DFT results

formula & space group & functional & remark & mixing energy relative to BaZrAs$_{2}$O$_{8}$ and SrZrAs$_{2}$O$_{8}$ in the C2/m structure [meV per atom] \\
\hline
BaSrZr$_{2}$As$_{4}$O$_{16}$ & C2/m & MACE-MPA-0 (machine-learned potential) & doubtful: the cell and its end members may not have kept one structure & 4.146 \\